[HSE06-D3(BJ)//r²SCAN+rVV10] otherwise H-covered Si(110), reaction Br* + H* → HBr(g) (recombinative desorption) at two bonded surface atoms (Si-Br and Si-H), 1.25 nm² cell (remark: r2SCAN+rVV10 missed its lab check on barriers; the saddle may be that of another motion): forward activation energy = 2.83 eV, barrier for the back reaction of the adsorbed products = 0.06 eV, overall reaction barrier, maximum energy rise from any state to a subsequent state, including product desorption = 3.17 eV
[ωB97M-V//r²SCAN+rVV10] a-SiO2 with a surface OH coverage of 4.1 per nm², reaction MeSO3H → O3SMe* + H* (by O-H scission, opening one of the surface's Si-O bonds; MeSO3H = methanesulfonic acid), cell footprint 1.45 nm² (remark: r2SCAN+rVV10 missed its lab check on barriers; a lower path may exist; one patch of a glass that a learned potential made; the slab has a lower form): activation barrier from the adsorbed state = 1.29 eV, TS energy relative to separated reactants = 0.04 eV
[rev-vdW-DF2//r²SCAN+rVV10] amorphous Si3N4 surface terminated with 4.3 NH2 and 4.3 NH per nm², etch step (*N)2(*NH)Si(NH2) + HF(g) → (*N)2(*NH)SiF + NH3(g) (HF replacing NH2, with a neighbouring group of the surface as the proton's relay), scission of the 1.71 Å bond at the Si with starting Si-N bonds of 1.71, 1.71, 1.81 and 1.85 Å, in-plane cell area 1.16 nm² (remark: r2SCAN+rVV10 missed its lab check on barriers; its edge-sharing tetrahedra may be unusually reactive; one patch of a glass that a learned potential made; one site of one small amorphous model; other bonds change too; the surface is metastable, as it has a lower form): activation barrier (from an intermediate) = 1.20 eV, barrier height relative to the separated reactants = 0.28 eV, activation barrier in the backward direction from an intermediate = 1.48 eV
[r²SCAN+rVV10] H/Si(001)-(2×1) with one subsurface P atom under the active site, reaction H(g) + H* → H2(g) (abstraction by a radical) at a surface Si atom, cell cross-section 2.36 nm² parallel to the surface (remark: this method missed its lab check on barriers; no saddle was found): activation energy from the start of the reaction path = 0.00 eV, overall reaction barrier, maximum energy rise from any state to a subsequent state, including product desorption = 0.04 eV
[optB88-vdW//r²SCAN+rVV10] pristine Ru(0001), reaction C3H7ClSi* → C3H7* + ClSi* at a full inhibitor layer of trichloro(propyl)silane (bound by Si(nPr)Cl3 → SiC3H7Cl* + 2 Cl*; 1.3 per nm²), cell footprint 1.57 nm² (remark: r2SCAN+rVV10 missed its lab check on layers' densities and losses; a higher saddle may lie on the way; an unconfirmed saddle): barrier height = 0.77 eV
[rev-vdW-DF2//r²SCAN+rVV10] pristine W(110), reaction OctPO3H2 → C8H18O3P* + H* (by O-H scission; OctPO3H2 = octylphosphonic acid), cell footprint 1.48 nm² (remark: r2SCAN+rVV10 missed its lab check on barriers; crowded by its periodic images): activation barrier from the adsorbed state = 0.21 eV, TS energy relative to separated reactants = -1.93 eV
[r²SCAN+rVV10] amorphous Al2O3 with 7.2 OH per nm², reaction OH* + AcOH → OAc* + H2O (AcOH = acetic acid), 1.11 nm² cell (remark: this method missed its lab check on barriers; includes a surface proton's move; one patch of a glass that a learned potential made; the slab has a lower form): activation barrier from the adsorbed state = 0.60 eV
[HSE06-D3(BJ)//r²SCAN+rVV10 with a ωB97M-V cluster correction] otherwise hydrogen-covered silicon (110) surface, reaction Cl* + H* → HCl(g) (recombinative desorption) at two bonded surface atoms (Ge-Cl and Ge-H), cell cross-section 1.25 nm² parallel to the surface (remark: r2SCAN+rVV10 missed its lab check on barriers): forward activation energy = 2.24 eV, barrier for the back reaction of the adsorbed products = 0.31 eV, overall reaction barrier, maximum energy rise from any state to a subsequent state, including product desorption = 2.26 eV
[r²SCAN+rVV10] bare Co(0001), reaction Mo(C6H6)2 → Mo(C6H6)* + C6H6*, 0.84 nm² cell (remark: this method missed its lab check on barriers; a higher saddle may lie on the way; crowded by its periodic images; the adsorbed molecule has a nearly broken bond; the saddle covers only part of the step): activation barrier from the adsorbed state = 0.72 eV
[ωB97M-V//r²SCAN+rVV10] amorphous HfO2 with 6.7 OH per nm², reaction O-[C3H9Si]* + Hf(NEtMe)4 → O-Hf(NEtMe)3* + [C3H9Si]NEtMe (Hf(NEtMe)4 = tetrakis(ethylmethylamido)hafnium) at a full inhibitor layer of (dimethylamino)trimethylsilane (bound by SiMe3(NMe2) + H* → SiC3H9* + C2H7N; 2.5 per nm²), less one molecule per cell,, 1.19 nm² cell (remark: not checked against measurements; crowded by its periodic images; one patch of a glass that a learned potential made; other bonds change too): activation barrier from the adsorbed state = 1.29 eV
[HSE06-D3(BJ)//r²SCAN+rVV10] NH2/NH3-terminated AlN(0001) (75%/25% of top-layer Al sites) after N-H* + MoOCl4 → N-MoOCl3* + HCl, reaction MoOCl3* + H2 → MoHCl3(OH)*, cell footprint 1.00 nm² (remark: not checked against measurements; the polar slab has an unscreened field; the precursor's own reaction is doubtful; the reference surface relaxed to a lower form): activation barrier from the adsorbed state = 2.15 eV, TS energy relative to separated reactants = 2.07 eV, final-state energy with products adsorbed, relative to reactants at infinite separation = 0.37 eV
[ωB97M-V//r²SCAN+rVV10] 4H-SiC(000-1) with single-bilayer steps and hydrogen passivation everywhere but the reaction site, reaction SiH2Cl* + H* → SiH2* + HCl(g) (elimination from an adsorbed fragment; the group's Cl leaves with the other site's H, and its Si atom bonds to that site) at two neighbouring atoms of a step's edge (Si-SiH2Cl and Si-H), cell cross-section 2.62 nm² parallel to the surface (remark: not checked against measurements): forward activation energy = 2.94 eV, barrier for the back reaction of the adsorbed products = 0.64 eV
[RPBE//r²SCAN+rVV10] pristine Cu(111), reaction C2H5S* + H2O → EtSH + OH* at a full inhibitor layer of ethanethiol (bound by EtSH → C2H5S* + ½ H2; 6.1 per nm²), cell footprint 1.48 nm² (remark: r2SCAN+rVV10 missed its lab check on layers' densities and losses; a lower path may exist): activation barrier from the adsorbed state = 1.68 eV, TS energy relative to separated reactants = 1.73 eV
[r²SCAN+rVV10] (2×1)-O/Mo(110) with 1/2 ML of O at 3-fold sites, reaction aniline → C6H6N* + H* (by C-H scission, on the surface's metal atoms), cell footprint 1.12 nm² (remark: this method missed its lab check on barriers): activation barrier from the adsorbed state = 1.24 eV, TS energy relative to separated reactants = -0.14 eV